Simulation summary

PBE0-D3(BJ)//ωB97X-D3(BJ) run on the gas-phase abstraction Ru(MeCp)2 + OH → Ru(cyclo[C(CH2)CHCHCHCH])(MeCp) + H2O (remark: the same calculation in ωB97M-V missed its lab check on activation energies) finished: enthalpy of the doublet transition state relative to the separated reactants at 298 K = -25.7 kJ mol⁻¹
PW6B95-D3(BJ)//ωB97X-D3(BJ) run on gas-phase protolysis Rh(acac)(cod) + (CH3)2NNH2 → Rh(CH3N(CH3)NH)(cod) + Hacac, Hacac: acetylacetone (enol), acac: acetylacetonate, cod: 1,5-cyclooctadiene (remark: the same calculation in ωB97M-V missed its lab check on activation energies; the saddle lies below the separated products) finished: enthalpy of the singlet transition state relative to the separated reactants at 298 K = 79.0 kJ mol⁻¹
PW6B95-D3(BJ)//ωB97X-D3(BJ) run on gas-phase protolysis MoHCp(CO)3 + HCl → MoHCl(CO)3 + CpH (remark: the same calculation in ωB97M-V missed its lab check on activation energies) finished: enthalpy of the singlet transition state relative to the separated reactants at 298 K = 144.7 kJ mol⁻¹
ωB97M-V//ωB97X-D3(BJ) run on oxidative addition RhH(PF3)3(g) + H2O(g) → RhH2(OH)(PF3)3(g) (remark: this method missed its lab check on activation energies) finished: enthalpy of the singlet transition state relative to the separated reactants at 298 K = 133.7 kJ mol⁻¹
r2SCAN-D4//ωB97X-D3(BJ) run on gas-phase reaction TiBr4 + CH3SH → Ti(CH3S)Br3 + HBr (remark: the same calculation in ωB97M-V missed its lab check on activation energies) finished: enthalpy of the singlet transition state relative to the separated reactants at 298 K = 60.4 kJ mol⁻¹
ωB97M-V//ωB97X-D3(BJ) run on homogeneous gas reaction in which MoOCl3 and Zn(C2H5)2 swap ligands to yield MoO(C2H5)Cl2 and Zn(C2H5)Cl (remark: not checked against measurements; a lower saddle may exist) finished: enthalpy of the doublet transition state relative to the separated reactants at 298 K = -18.3 kJ mol⁻¹
PW6B95-D3(BJ)//ωB97X-D3(BJ) run on gas-phase reaction of Al(CH3CH(CH3)O)(CH3)2 with CH3SH to form Al(CH3CH(CH3)O)(CH3S)(CH3) and CH4 (remark: the same calculation in ωB97M-V missed its lab check on activation energies) finished: enthalpy of the singlet transition state relative to the separated reactants at 298 K = 19.3 kJ mol⁻¹
ωB97M-V//ωB97X-D3(BJ) run on the gas-phase abstraction CuCl + GeH3 → Cu + GeH3Cl (remark: this method missed its lab check on activation energies) finished: enthalpy of the doublet transition state relative to the separated reactants at 298 K = -28.3 kJ mol⁻¹
PW6B95-D3(BJ)//ωB97X-D3(BJ) run on gas-phase reaction W(CH3)6 + CH3OH → W(CH3O)(CH3)5 + CH4 (remark: the same calculation in ωB97M-V missed its lab check on activation energies) finished: enthalpy of the singlet transition state relative to the separated reactants at 298 K = 40.4 kJ mol⁻¹
r2SCAN-D4//ωB97X-D3(BJ) run on gas-phase reaction GeH3I + HI → GeH2I2 + H2 (remark: the same calculation in ωB97M-V missed its lab check on activation energies) finished: enthalpy of the singlet transition state relative to the separated reactants at 298 K = 127.5 kJ mol⁻¹
r2SCAN-D4//ωB97X-D3(BJ) run on gas-phase reaction TaH2Cl3 + H2 → TaH3Cl2 + HCl (remark: the same calculation in ωB97M-V missed its lab check on activation energies; the saddle lies below the separated products) finished: enthalpy of the singlet transition state relative to the separated reactants at 298 K = 137.0 kJ mol⁻¹
r2SCAN-D4//ωB97X-D3(BJ) run on gas-phase reaction ZrCl2I2 + HI → ZrClI3 + HCl (remark: the same calculation in ωB97M-V missed its lab check on activation energies) finished: enthalpy of the singlet transition state relative to the separated reactants at 298 K = 22.7 kJ mol⁻¹